When TiSi(001) (Pnma) deposited on Sr3SiO5(101) (P4/ncc) is calculated with r2SCAN+rVV10 with HSE06 band edges (remark: this method failed a lab check: a barrier's change between two metals on one substrate), the electron barrier is 1.78 eV and the hole barrier is 3.83 eV.

When 1L-MoSeTe/1L-W0.25Mo0.75S2 is calculated with HSE06 with r2SCAN's spin-orbit shift, the computed lower sheet's gap is 2.06 eV and the computed upper sheet's gap is 1.59 eV.

When scandium zirconium oxide (Sc4ZrO) (space group C2/c) is calculated with DFT (r2SCAN), the mass that the first step takes up as Mg is 8.5 %.

When the Li-Mg-Ga compound Li2Mg2Ga (space group Cmcm) is calculated with DFT (r2SCAN), the energy given off on taking up solid Mg is 0.00 eV per Mg atom and the mass that the first step takes up as Mg is 4108.6 %.

We ran r2SCAN+rVV10 on a film of PaN(100) (Fm-3m) on Co2B(211) (I4/mcm) and found that its work of separation is 3.39 J/m², its shortest distance across is 2.61 Å and its contact potential is -2.44 eV.

When 1L-YOI/1L-SiH is calculated with r2SCAN+rVV10 with HSE06 band edges (remark: this method failed a lab check: barrier for holes), the hole barrier from the lower sheet into the upper is 1.29 eV.

We ran r2SCAN+rVV10 with HSE06 band edges on TiN(100) (Fm-3m) deposited on Ba4As2O(001) (I4/mmm) (remark: this method failed a lab check: a barrier's change between two metals on one substrate) and found that its electron barrier is -0.188 eV and its hole barrier is 1.32 eV.

We ran r2SCAN+rVV10 with HSE06 band edges on 1L-W0.5Mo0.5S2/1L-SnSe2 (remark: this method failed a lab check: barrier for holes) and found that its hole barrier from the lower sheet into the upper is -0.442 eV.